[rigid-ion Morse (force field)] Mg2ZnO3 in P-3m1, +2% uniaxial strain along [0001] (remark: without LO-TO splitting): top optical phonon = 701 cm-1
[r²SCAN+D3(BJ)-ATM] cubic diamond (carbon), +3% biaxial strain in the (001) plane, other dimensions held (remark: without LO-TO splitting): top optical phonon = 1269 cm-1; vs measured: unstrained C (diamond, Fd-3m): highest zone-centre phonon = 1332 cm⁻¹ (single crystal, Raman)
[PET-OMAD-S (machine-learned potential)] Cs2PbPBr in Cmmm, no. 65 (remark: without LO-TO splitting): top optical phonon = 169 cm-1
[MACE-MPA-0+D3(BJ) (machine-learned potential)] CSi2O6 in C2, no. 5 (remark: without LO-TO splitting): top optical phonon = 1150 cm-1